{"formula": "CO adsorbed on Mo(321)", "case": "surface cell area 1.11 nm²", "xc": "RPBE//rev-vdW-DF2", "mean energy of adsorption per adsorbed species at 0.9 nm⁻² (more negative = stronger binding, zero = unbound) [eV]": -1.59, "mean energy of adsorption per adsorbed species at 5.4 nm⁻² (more negative = stronger binding, zero = unbound) [eV]": -1.56, "mean energy of adsorption per adsorbed species at 7.2 nm⁻² (more negative = stronger binding, zero = unbound) [eV]": -1.42, "mean energy of adsorption per adsorbed species at 9.0 nm⁻² (more negative = stronger binding, zero = unbound) [eV]": -1.33, "mean energy of adsorption per adsorbed species at 10.8 nm⁻² (more negative = stronger binding, zero = unbound) [eV]": -1.22, "mean energy of adsorption per adsorbed species at 14.4 nm⁻² (more negative = stronger binding, zero = unbound) [eV]": -1.02}
{"formula": "gas-phase reaction GaEt → GaH + C2H4", "xc": "transition-state theory on ωB97M(2)//PBE0-D3(BJ)", "remark": "not checked against measurements; the saddle lies below the separated products", "log10(k∞/s⁻¹) at 200 °C": 1.4, "log10(k∞/s⁻¹) at 300 °C": 3.4, "log10(k∞/s⁻¹) at 400 °C": 4.8}
{"formula": "gaseous AuF3", "case": "name: gold trifluoride", "xc": "ωB97M-V//ωB97X-D3(BJ)", "ΔE_relax (cation, neutral geometry → cation geometry) [eV]": -0.19, "energy of the relaxed anion relative to the anion at the neutral geometry [eV]": -0.47}
{"formula": "electron-induced loss of a singly charged fluorine cation from gas-phase ReOF4 leaving neutral ReOF3 and 2 free electrons", "xc": "r2SCAN-D4//ωB97X-D3(BJ)", "remark": "not checked against measurements", "0 K thermochemical threshold energy [eV]": 22.48}
{"formula": "hydroxylated α-Al2O3(0001) (15.3 bridging OH/nm²)", "case": "gain peak (mostly the O-H stretch of hydrogen-bonded OH bonded to two Al; the higher in wavenumber of 2 such) in the infrared difference spectrum (after less before, reacting groups only, field normal to the surface, 20 cm-1 line width) of the step O-H* + Hf(MeCp)2Me(OMe) → O-Hf(MeCp)2(OMe)* + CH4, cell area 1.4 nm²", "xc": "r2SCAN+rVV10", "remark": "not checked against measurements; the product may have lower forms", "height-matched single-line IR intensity gained per simulation cell [km/mol]": 140}
{"formula": "amorphous InGaZnO_x (In/Ga/Zn molar ratio 1/2/1)", "case": "O atom (bonded to 2 In and 1 Ga at 1.79 to 2.21 Å), defect-free, melt-quenched sample 3", "xc": "HSE06 on r2SCAN geometries", "remark": "such values missed their lab check; a learned potential made the glass", "oxygen-17 quadrupolar coupling C_Q [MHz]": 4.13}
{"formula": "MeNH2 adsorbed on β-Si3N4(0001) with 6.0 NH2 and 6.0 NH per nm²", "case": "adsorbed without dissociation, 0.67/nm²", "xc": "HSE06-D3//r2SCAN+rVV10", "remark": "not checked against measurements", "adsorption energy (negative if bound) [eV]": -0.34}
{"formula": "monoclinic P21/c ZrO2 with 6.25% cation-site Gd doping and 1.56% of O sites vacant for charge compensation", "case": "film constrained in plane to the (001) net of the polar phase, biaxially strained by -1%, own lowest-energy orientation, alloy modeled by one Zr30Gd2O63 SQS", "xc": "r2SCAN", "remark": "not checked against measurements", "minimum pseudocubic lattice parameter [Å]": 5.048, "intermediate edge length of the pseudocubic cell [Å]": 5.239, "longest pseudocubic axis [Å]": 5.395}
{"formula": "wurtzite AlN", "sg": "P63mc", "case": "vacancy of Al next to interstitial H, charge -1, spin 1/2, about Cs symmetry, nucleus: N with 4 Al at 1.89 to 1.90 Å, 2.88 Å from the atom with the most spin", "xc": "DD-PBE0 on HSE06 geometries", "remark": "the sign means little, as η is near 1", "¹⁴N quadrupole coupling constant e²qQ/h [MHz]": 0.11}
{"formula": "4H-SiC", "case": "C-site F, 4H host, defect with charge +1 and Cs point-group symmetry", "xc": "r2SCAN", "mean separation of the defect's fluorine atom from 2 neighbouring silicon atoms [Å]": 1.788, "net spin magnetic moment [μB]": 0}
{"formula": "the reaction CHC(CF3)O* → CC(CF3)O* + H* on Rh(111)", "xc": "rev-vdW-DF2", "remark": "this method missed its lab check", "forward activation barrier from the adsorbed reactant [eV]": 0.52}
{"formula": "first transition state in the aqueous cleavage of the Si-O bond of SiH2(SiH3)-OH (a cluster model of silicon) by H3PO4", "case": "3 further explicit waters, etchant at 1 mol/L, associative path; at this point: Si-O forms and H transfer", "xc": "B3LYP-D4/C-PCM", "r(Si–O_leaving) [Å]": 1.850, "magnitude of the imaginary wavenumber [cm⁻¹]": 510, "d(Si–O) of the forming bond [Å]": 2.003, "angle between the incoming and leaving groups at the reaction center [degrees]": 175}